First-principles data

Calculations on a hafnium atom occupying an yttrium lattice site (Hf_{Y}) in Sr2YSbO6 (R-3, No. 148) (25% Hf substitution) with r2SCAN yield a lattice constant a of 5.860 Å, a lattice constant c of 14.19 Å, a mean distance from the doped site to its 6 nearest neighbours of 2.089 Å and a change in volume per atom of -0.219 %.

Calculations on Zr2I5Br (Amm2) with r2SCAN+D3(BJ) yield a lattice constant a of 6.530 Å, a lattice constant b of 12.78 Å, a lattice constant c of 7.225 Å, a density of 4.939 g/cm³, a mean distance to the nearest neighbour of 2.832 Å and a mean distance from Zr to its 8 nearest neighbours of 2.975 Å.

Experiment gives NbB2 (P6/mmm) a = 3.089, c = 3.303 Å (ε, hexagonal). With PBEsol, we obtain for AlB2-type niobium diboride a lattice constant a of 3.094 Å and a lattice constant c of 3.290 Å.

With r2SCAN, we obtain for GaAl6P4As3 (R3m) a lattice constant a of 3.931 Å and a lattice constant c of 67.44 Å.

Calculations on Se substituting for N (next to 3 Nb and 3 Ta) in Ta2Nb3CN4 (P-6m2) (1 in 16) with r2SCAN yield a lattice constant a of 2.994 Å, a lattice constant c of 14.55 Å, a mean distance from the doped site to its 6 nearest neighbours of 2.407 Å and a change in volume per atom of 3.179 %.

With r2SCAN, we obtain for a manganese atom occupying a lithium lattice site (Mn_{Li}) in CsLiHgTe2 (I-4m2, No. 119) (substitution level 1/5) a lattice constant a of 4.736 Å, a lattice constant c of 15.71 Å, a mean distance from the doped site to its 4 nearest neighbours of 2.793 Å and a change in volume per atom of 2.592 %.

Calculations on a phosphorus atom occupying a selenium lattice site (P_{Se}) (site 5 of 5) in Ta2Pt2Se5Te3 (P3m1, No. 156) (substitution level 1/20) with r2SCAN+D3(BJ) yield a lattice constant a of 3.685 Å, a lattice constant c of 24.25 Å, a mean distance from the doped site to its 3 nearest neighbours of 2.384 Å and a change in volume per atom of -1.006 %.

With r2SCAN, we obtain for Ti6HfCN6 (R3m, No. 160) a lattice constant a of 3.042 Å and a lattice constant c of 51.90 Å.

With r2SCAN, we obtain for Au2SnBi (P-6m2, No. 187) a lattice constant a of 4.491 Å and a lattice constant c of 5.616 Å.

Calculations on La3AlO (Cmcm, No. 63) with r2SCAN yield a lattice constant a of 3.873 Å, a lattice constant b of 13.06 Å, a lattice constant c of 10.24 Å, a density of 5.899 g/cm³, a mean distance to the nearest neighbour of 2.723 Å and a shortest distance between two atoms of 2.585 Å.

Calculations on Sr3RuO6 (R-3, No. 148) with r2SCAN yield a lattice constant a of 9.814 Å and a lattice constant c of 11.34 Å.

Calculations on Pt5Ni4Cu (P4/mmm, No. 123) with PBEsol yield a lattice constant a of 2.689 Å and a lattice constant c of 17.89 Å.

With r2SCAN, we obtain for a tungsten atom occupying a manganese lattice site (W_{Mn}) in τ-manganese aluminum (P4/mmm, No. 123) (substitution level 1/16) a lattice constant a of 2.718 Å, a lattice constant c of 3.702 Å, a mean distance from the doped site to its 12 nearest neighbours of 2.712 Å and a change in volume per atom of 2.085 %.

Calculations on a scandium atom occupying a titanium lattice site (Sc_{Ti}) in TiFe4In (F-43m, No. 216) (substitution level 1/4) with r2SCAN (remark: doubtful) yield a lattice constant a of 6.957 Å, a mean distance from the doped site to its 16 nearest neighbours of 2.934 Å and a change in volume per atom of 1.938 %.

Calculations on a magnesium atom occupying a vanadium lattice site (Mg_{V}) in karelianite (vanadium(III) oxide) (25% Mg substitution) with r2SCAN yield a lattice constant a of 4.978 Å, a lattice constant c of 13.79 Å, a mean distance from the doped site to its 6 nearest neighbours of 2.086 Å and a change in volume per atom of -1.393 %.

Calculations on a tungsten atom occupying an indium lattice site (W_{In}) in zinc-blende indium(III) nitride (substitution level 1/27) with r2SCAN yield a lattice constant a of 5.009 Å, a mean distance from the doped site to its 4 nearest neighbours of 1.894 Å and a change in volume per atom of 0.615 %.